Simulation summary

Task: estimate the PET-MAD-S 1.6 (machine-learned potential) result for Pb5SnSe5Te (P3m1, no. 156).
Answer: frequency of the lowest Γ-point optical mode (negative values denote imaginary frequencies) 17.05 cm^-1

Q: What does PET-OMAD-S (machine-learned potential) give for Hg2PbSe2Te (P3m1, no. 156)?
A: The frequency of the lowest Γ-point optical mode (negative values denote imaginary frequencies) is -52.58 cm^-1.

Task: estimate the rev-vdW-DF2 result for BaPbBr (R-3m).
Answer: frequency of the lowest Γ-point optical mode (negative values denote imaginary frequencies) 51.69 cm^-1

Task: estimate the DFT-PBEsol result for SrLiH3 (Pm-3m, no. 221) (cell parameters taken from LiBaH3).
Answer: frequency of the lowest Γ-point optical mode (negative values denote imaginary frequencies) 194.1 cm^-1, direction-averaged optical dielectric constant 4.777, static refractive index n(0) averaged over directions 2.186 and n_e − n_o 0.000

Task: estimate the MACE-MPA-0 (machine-learned potential) result for FeHf2Si (Amm2, no. 38).
Answer: frequency of the lowest Γ-point optical mode (negative values denote imaginary frequencies) 97.05 cm^-1

Q: What does PET-OMat-S (machine-learned potential) give for LuCu3P2 (P-3m1)?
A: The frequency of the lowest Γ-point optical mode (negative values denote imaginary frequencies) is 83.67 cm^-1.

Q: What does DFT-HSE06 give for Ga2InZnBa (Imm2, no. 44)?
A: The frequency of the lowest Γ-point optical mode (negative values denote imaginary frequencies) is 70.95 cm^-1.

Task: estimate the rev-vdW-DF2 result for AuCu3-type Pt3Y.
Answer: frequency of the lowest Γ-point optical mode (negative values denote imaginary frequencies) 119.7 cm^-1

Q: What does SevenNet-0 (machine-learned potential) give for PbMg2As2O8 (R-3)?
A: The frequency of the lowest Γ-point optical mode (negative values denote imaginary frequencies) is -85.29 cm^-1.

Task: estimate the DFT-PBEsol result for Mg4Ir8Al3Si (Pm-3m).
Answer: frequency of the lowest Γ-point optical mode (negative values denote imaginary frequencies) 110.4 cm^-1

Q: What does vdW-DF2 give for Hg4CdTe5 (I-4, no. 82)?
A: The frequency of the lowest Γ-point optical mode (negative values denote imaginary frequencies) is 14.50 cm^-1.

Q: What does SevenNet-0 (machine-learned potential) give for In3Ni4MgCa2 (P-4m2, no. 115) (remark: doubtful: it relaxed to a cell whose proportions differ from the given one's by over 8%)?
A: The frequency of the lowest Γ-point optical mode (negative values denote imaginary frequencies) is -40.87 cm^-1.

Task: estimate the DFT-PBEsol result for ZnPb2Te3 (Immm, no. 71).
Answer: frequency of the lowest Γ-point optical mode (negative values denote imaginary frequencies) -90.67 cm^-1

Q: What does DFT-PBEsol give for Al3RhIr2Zr3 (P-62m, no. 189)?
A: The frequency of the lowest Γ-point optical mode (negative values denote imaginary frequencies) is 112.1 cm^-1.

Task: estimate the PET-MAD-S 1.6 (machine-learned potential) result for HgCdSTe (P3m1, no. 156) (biaxially strained by +1% in the (11-20) plane).
Answer: frequency of the lowest Γ-point optical mode (negative values denote imaginary frequencies) 28.97 cm^-1

Task: estimate the DFT-HSE06 result for ScMgS2 (R-3m, no. 166).
Answer: frequency of the lowest Γ-point optical mode (negative values denote imaginary frequencies) 204.0 cm^-1